[r2SCAN] indium(III) telluride, 2D sheet: work function Φ = 5.6 eV